Simulation summary

Calculations on tetragonal Ti2PdGe2 (space group P4/mbm, No. 127) with HSE yield a DOS near EF (about ±0.4 eV) of 0.429 states/eV per atom.
With r²SCAN+SOC, we obtain for Mo substituting for Ta (site 1 of 3) in Ta5In (space group C2/m) (1 in 20) a DOS near EF (about ±0.4 eV) of 0.819 states/eV per atom.
Calculations on tetragonal TiPt5P (space group P4/mmm, No. 123) with optB88-vdW yield a DOS near EF (about ±0.4 eV) of 0.622 states/eV per atom.
With HSE, we obtain for Cr2As (space group P4/nmm) (remark: doubtful: the cell isn't fully relaxed) a DOS near EF (about ±0.4 eV) of 0.322 states/eV per atom, a spin polarization around the Fermi energy of 24.85 % and a largest atomic spin magnetic moment of 3.761 μB. In experiments on it, the ordered moment is 1.34 μB (Cu2Sb type, for Cr, M(II) site).
Calculations on a neutral Ag vacancy (next to 2 Ag and 11 Co) in Co5NiAg2 (space group Cm) (24-atom cell) with HSE03 yield a DOS near EF (about ±0.4 eV) of 0.306 states/eV per atom, a spin polarization around the Fermi energy of -26.86 %, a total magnetization of the cell of 32.05 μB and a largest atomic spin magnetic moment of 2.152 μB.
With r²SCAN, we obtain for neutral V(Al) in tetragonal Ca5Mg4Al (space group P4/mmm, No. 123) (40-atom host supercell) a DOS near EF (about ±0.4 eV) of 0.741 states/eV per atom.
With r²SCAN, we obtain for tetragonal Ti4Ta4C7N (space group I-42m, No. 121) (intermediate pair) a DOS near EF (about ±0.4 eV) of 0.294 states/eV per atom.
Calculations on LaPdSiGe (space group Amm2) with r²SCAN+SOC yield a DOS near EF (about ±0.4 eV) of 0.388 states/eV per atom.
With r²SCAN, we obtain for cubic Mo15Co (space group Pm-3m, No. 221) a DOS near EF (about ±0.4 eV) of 0.681 states/eV per atom, a spin polarization around the Fermi energy of 5.41 % and a largest atomic spin magnetic moment of 1.874 μB.
With r²SCAN, we obtain for neutral V(La) (site 2 of 2) in tetragonal La8Ge5As (space group I-4, No. 82) (28-atom host supercell) a DOS near EF (about ±0.4 eV) of 0.504 states/eV per atom.
With GGA-PBEsol, we obtain for tetragonal VPd3Au12 (space group P4/mmm, No. 123) a DOS near EF (about ±0.4 eV) of 0.534 states/eV per atom, a spin polarization around the Fermi energy of 27.51 % and a largest atomic spin magnetic moment of 2.307 μB.
Calculations on trigonal Y6RhTe2 (space group P31m, No. 157) with r²SCAN yield a DOS near EF (about ±0.4 eV) of 0.946 states/eV per atom.